Computed values

formula & space group & case & functional & remark & result \\
\hline
intermetallic Ba$_{4}$Zn$_{2}$In(10-11) surface & #166 & 14.6 Å thick film & PBEsol & - & density of states within about 0.2 eV of the Fermi energy 0.976 states/eV per atom \\
Ca8Mg2Rh & - & (001) film, about 13 Å thick (on the ordered crystal's own axes), with Ba for the outermost Ca & HSE06 & - & density of states within about 0.2 eV of the Fermi energy 0.788 states/eV per atom \\
intermetallic ScAgSn(10-10) surface & #186 & 15.8 Å thick film & r²SCAN & - & density of states within about 0.2 eV of the Fermi energy 0.380 states/eV per atom \\
zirconium nickel silicide (ZrNiSi$_{2}$) & #63 & (001) surface plane, 9.6 Å thick film & LDA & - & density of states within about 0.2 eV of the Fermi energy 0.446 states/eV per atom \\
Y2RuNi & P4/mmm & (110) surface, 7.1 Å film & r²SCAN & - & density of states within about 0.2 eV of the Fermi energy 0.874 states/eV per atom \\
AuInBi & P63mc & - & PBEsol & - & density of states within about 0.2 eV of the Fermi energy 0.461 states/eV per atom; isotropic shear modulus μ (Hill approximation) 6.96 GPa; VRH-averaged elastic modulus E 20.17 GPa; stiffness matrix element C11 75.55 GPa; stiffness matrix element C12 66.24 GPa; stiffness matrix element C13 57.69 GPa \\
TiCo2Si & Fm-3m & (110) surface, 8.0 Å film & vdW-DF2 & - & density of states within about 0.2 eV of the Fermi energy 0.719 states/eV per atom; spin polarization around the Fermi energy 2.89 %; largest local spin magnetic moment μ$_{spin}$ 0.583 μB \\
niobium palladium arsenide (Nb$_{5}$Pd$_{4}$As$_{4}$) & - & film, in (110) orientation,, thickness ≈ 7 Å, Ni substituted for the outermost Pd & r²SCAN & - & density of states within about 0.2 eV of the Fermi energy 0.436 states/eV per atom \\
intermetallic AgAl & #123 & - & LDA & - & density of states within about 0.2 eV of the Fermi energy 0.339 states/eV per atom \\
CuGaGe & F-43m & - & PBEsol+D3 & - & density of states within about 0.2 eV of the Fermi energy 0.331 states/eV per atom; mean Fermi velocity ⟨v$_{F}$⟩ 10.98 10⁵ m/s \\
Sc2FePt & P4/mmm & (110) surface, 6.7 Å film & HSE06 & - & density of states within about 0.2 eV of the Fermi energy 0.499 states/eV per atom; spin polarization around the Fermi energy -10.51 %; largest local spin magnetic moment μ$_{spin}$ 2.779 μB \\
intermetallic Y$_{2}$Ag$_{2}$Sn(100) surface & #127 & 15.2 Å thick film & rev-vdW-DF2 & - & density of states within about 0.2 eV of the Fermi energy 0.777 states/eV per atom \\
Y2Pt2In & P4/mbm & - & SCAN+rVV10 & doubtful & density of states within about 0.2 eV of the Fermi energy 0.515 states/eV per atom \\
TiNbNi & Ima2 & (010) surface, 12.1 Å film & r2SCAN+rVV10 & - & density of states within about 0.2 eV of the Fermi energy 1.071 states/eV per atom \\
intermetallic NbAu$_{4}$ & - & film, in (0001) orientation,, ≈12-Å-thick layer, film plane {111} in the underlying cubic frame & HSEsol & - & density of states within about 0.2 eV of the Fermi energy 0.377 states/eV per atom \\
intermetallic Sc$_{2}$PdAg(110) surface & #123 & 14.1 Å thick film & LDA & doubtful: the k-mesh, or the interpolation on it, may be too coarse & density of states within about 0.2 eV of the Fermi energy 0.860 states/eV per atom \\
intermetallic V$_{5}$RhPt$_{4}$(110) surface & #123 & 5.7 Å thick film & HSE06 & - & density of states within about 0.2 eV of the Fermi energy 0.783 states/eV per atom \\
Ir4Zn5 & I4/mmm & (110) surface, 5.6 Å film & r²SCAN & - & density of states within about 0.2 eV of the Fermi energy 1.014 states/eV per atom \\
intermetallic CuAuSn(110) surface & #216 & 4.3 Å thick film & r2SCAN+SOC & doubtful & density of states within about 0.2 eV of the Fermi energy 0.620 states/eV per atom \\
Ta4WMo5 & P4/mmm & - & optPBE-vdW & - & density of states within about 0.2 eV of the Fermi energy 0.551 states/eV per atom \\
Nb4W2Mo3 & P-3m1 & - & HISS & - & density of states within about 0.2 eV of the Fermi energy 0.489 states/eV per atom \\
nickel tin antimonide (Ni$_{2}$SnSb) & #187 & (11-20) surface plane, 7.8 Å thick film & HSE12s & - & density of states within about 0.2 eV of the Fermi energy 0.595 states/eV per atom \\
strontium scandium antimonide (SrScSb) & #129 & (100) surface plane, 11.3 Å thick film & PBEsol & - & density of states within about 0.2 eV of the Fermi energy 1.219 states/eV per atom \\
intermetallic VPt$_{3}$(0001) surface & #194 & 4.5 Å thick film & HSE06 & - & density of states within about 0.2 eV of the Fermi energy 0.588 states/eV per atom; spin polarization around the Fermi energy -7.50 %; largest local spin magnetic moment μ$_{spin}$ 1.993 μB \\
nickel indium nitride (Ni$_{6}$In$_{2}$N) & #225 & (111) surface plane, 4.3 Å thick film & LDA & - & density of states within about 0.2 eV of the Fermi energy 0.930 states/eV per atom \\
intermetallic Pd$_{2}$AgZn$_{6}$(10-10) surface & #189 & 12.8 Å thick film & PBEsol & - & density of states within about 0.2 eV of the Fermi energy 0.313 states/eV per atom \\
Sc5ZrRh6 & Cmmm & (010) surface, 6.7 Å film & PBEsol & - & density of states within about 0.2 eV of the Fermi energy 0.700 states/eV per atom \\
intermetallic LaPdIn$_{2}$(001) surface & #63 & 18.7 Å thick film & r2SCAN+D3(BJ)+SOC & - & density of states within about 0.2 eV of the Fermi energy 0.553 states/eV per atom \\
Sc4HfAl2 & R-3m & (10-11) surface, 8.2 Å film & PBEsol & - & density of states within about 0.2 eV of the Fermi energy 1.629 states/eV per atom \\
Nb2MoSe6 & C2/m & - & rev-vdW-DF2 & doubtful: the k-mesh, or the interpolation on it, may be too coarse & density of states within about 0.2 eV of the Fermi energy 0.321 states/eV per atom \\
intermetallic ScTiIr(010) surface & #62 & 8.6 Å thick film & r2SCAN+SOC & - & density of states within about 0.2 eV of the Fermi energy 1.067 states/eV per atom \\
intermetallic NbRhNi & #38 & - & LDA & - & density of states within about 0.2 eV of the Fermi energy 0.616 states/eV per atom \\